DFT results

- solution-phase reaction Cl2 + SiH(SiH3)3 → SiH3Cl + SiHCl(SiH3)2 (solvent: water), purely implicit solvation in pure water, undissociated molecules at 1 M: PBE0-D3(BJ)/SMD//B3LYP-D4 (remark: checked against only a few measurements) Gibbs free energy of reaction at 25 °C -331.0 kJ/mol
- the aqueous reaction NH3 + Si(OH)2(GeH3)2 → Si(OH)2(NH2)(GeH3) + GeH4, undissociated molecules at 1 mol/L in pure water, no explicit solvent: LC-ωPBE-D3(BJ)/SMD//B3LYP-D4 (remark: checked against only a few measurements) Gibbs free energy of reaction at 25 °C -57.8 kJ/mol
- solution-phase reaction H2O + SiH(GeH3)3 → SiH(OH)(GeH3)2 + GeH4 (solvent: water), purely implicit solvation in pure water, undissociated molecules at 1 M: DLPNO-CCSD(T)/CBS//B3LYP-D4 plus ωB97M-V/SMD solvation (remark: checked against only a few measurements) Gibbs free energy of reaction at 25 °C -44.1 kJ/mol
- solution-phase reaction H3PO4 + GeH2(OH)(SiH3) → H2O + P(O)(OH)2(OGeH2SiH3) (solvent: water), purely implicit solvation in pure water, undissociated molecules at 1 M: PBE0-D3(BJ)/SMD//B3LYP-D4 (remark: checked against only a few measurements) Gibbs free energy of reaction at 25 °C -12.8 kJ/mol